| crystal | case | theory | remark | result |
|---|---|---|---|---|
| clean (110) facet of W | reaction MoO2Cl2 → MoOCl2* + O* at a full inhibitor layer of butanethiol (bound by BuSH → C4H9S* + ½ H2; 6.1 per nm²), 1.48 nm² surface unit cell | rev-vdW-DF2//r²SCAN+rVV10 | not checked against measurements; the inhibitors move aside, over an unknown barrier; the top may be a constrained point on the way into the layer | transition-state energy (relative to the separated reactants) 2.35 eV; shift of the transition-state energy by the inhibitor (inhibited less uninhibited surface, each at its best site) 6.73 eV |
| clean TiN(100) | TiI4 adsorbed on a full inhibitor layer of butanethiol (bound by BuSH → C4H9S* + ½ H2; 5.6 per nm²), 1.78 nm² surface unit cell | optB88-vdW//r²SCAN+rVV10 | not checked against measurements; its electronic state is in doubt; the reference layer relaxed to a lower form | molecular adsorption energy (negative if bound) -0.58 eV |
| clean (0001) facet of Ru | reaction Ru(tmm)(CO)3 → C7H5O3Ru* + H* (by C-H scission; Ru(tmm)(CO)3 = tricarbonyl(trimethylenemethane)ruthenium) at a full inhibitor layer of FC6H4NH2 (bound by FC6H4NH2 → C6H5NF* + ½ H2; 2.5 per nm²), less one molecule per cell,, 1.57 nm² slab cell, gas phase at 10 Pa | transition-state theory on optB88-vdW//r²SCAN+rVV10 | not checked against measurements; from a constrained structure, not a true saddle; the rate leaves out the wait in a deeper state, so may be far too fast; the top may be a constrained point on the way into the layer; with estimated vibrations | log10 of the rate constant of the reaction from the adsorbed state in s⁻¹ (250 °C) 9.3 |
| clean (100) facet of Cu | reaction C4H9S* → C4H8 + SH* at a full inhibitor layer of butanethiol (bound by BuSH → C4H9S* + ½ H2; 5.9 per nm²), 1.01 nm² surface unit cell | transition-state theory on optB88-vdW//r²SCAN+rVV10 | r2SCAN+rVV10 missed its lab check on layers' densities and losses; with estimated vibrations | Arrhenius activation energy of the forward reaction (250 °C) 1.49 eV; log10 of the rate constant of the forward reaction in s⁻¹ (250 °C) -0.8; log10 of the reverse rate constant in s⁻¹ (250 °C) 8.3 |
| clean NiAl(110) | reaction Hf(NEtMe)4 → C12H31HfN4* + H* (by C-H scission; Hf(NEtMe)4 = tetrakis(ethylmethylamido)hafnium), 0.92 nm² slab cell, gas phase at 10 Pa | transition-state theory on optB88-vdW//r²SCAN+rVV10 | r2SCAN+rVV10 missed its lab check on sticking probabilities; crowded by its periodic images; with estimated vibrations | Arrhenius activation energy of the reaction from the adsorbed state (250 °C) 0.78 eV; log10 of the rate constant of the reaction from the adsorbed state in s⁻¹ (250 °C) 5.9; log10 of the reverse rate constant in s⁻¹ (250 °C) 10.5; log10 of the reaction probability per collision (250 °C) 0.0 |
| a-SiO2 (4.1 OH/nm²) | reaction O-H* + AlH3(NMe3) → O-AlH2(NMe3)* + H2 (AlH3(NMe3) = trihydrido(trimethylamine)aluminium) at a full inhibitor layer of (dimethylamino)trimethylsilane (bound by SiMe3(NMe2) + H* → SiC3H9* + C2H7N; 2.8 per nm²), less one molecule per cell,, 1.45 nm² slab cell, gas phase at 10 Pa | transition-state theory on HSE06-D3(BJ)//r²SCAN+rVV10 | not checked against measurements; one patch of a glass that a learned potential made; the slab has a lower form; with estimated vibrations | log10 of the rate constant of the reaction from the adsorbed state in s⁻¹ (250 °C) 3.3 |
| a-HfO2 (6.7 OH/nm²) | reaction O-H* + SiMe2(C2H4CF3)(NMe2) → O-SiMe2(C2H4CF3)* + HNMe2 (SiMe2(C2H4CF3)(NMe2) = (dimethylamino)dimethyl(3,3,3-trifluoropropyl)silane), 1.19 nm² slab cell, gas phase at 10 Pa | transition-state theory on r²SCAN+rVV10 | this method missed its lab check on sticking probabilities; a higher saddle may lie on the way; an upper limit; one patch of a glass that a learned potential made | log10 of the net rate per site in s⁻¹, ignoring competing reactions (150 °C) -0.9; log10 of the net rate per site in s⁻¹, ignoring competing reactions (250 °C) -1.4; log10 of the net rate per site in s⁻¹, ignoring competing reactions (350 °C) -1.9; log10 of the net rate per site in s⁻¹, ignoring competing reactions (450 °C) -2.1 |
| a-Si3N4 with an areal density of 4.3 per nm² for NH2 and 4.3 per nm² for NH | reaction N-H* + Ru(EtCp)2 → N-Ru(EtCp)* + EtCpH (Ru(EtCp)2 = bis(ethylcyclopentadienyl)ruthenium) at a full inhibitor layer of 1,2-ethanedithiol (bound by ethanedithiol + NH2* → C2H5S2* + NH3; 3.4 per nm²), 1.16 nm² surface unit cell | rev-vdW-DF2//r²SCAN+rVV10 | not checked against measurements; an unconfirmed saddle; its edge-sharing tetrahedra may be unusually reactive; one patch of a glass that a learned potential made; the reference layer relaxed to a lower form; the slab has a lower form | transition-state energy (relative to the separated reactants) 2.63 eV; shift of the transition-state energy by the inhibitor (inhibited less uninhibited surface, each at its best site) 1.01 eV |